When neutral O in an interstitial position (Oᵢ) in Ru₅Rh₄Pt (space group #6) (40-atom cell) is calculated with GGA-PBEsol, the density of states within about 0.4 eV of the Fermi level is 1.158 states/eV per atom. We ran HISS on Sc₂TiZnN (space group #123) and found that its density of states within about 0.4 eV of the Fermi level is 0.331 states/eV per atom. When Sc₂Ni₅Cu₅ (space group #47) is calculated with GGA-PBEsol, the density of states within about 0.4 eV of the Fermi level is 0.727 states/eV per atom. We ran HSE06+D3(BJ) on NbWS₄ (space group #160) and found that its density of states within about 0.4 eV of the Fermi level is 0.294 states/eV per atom.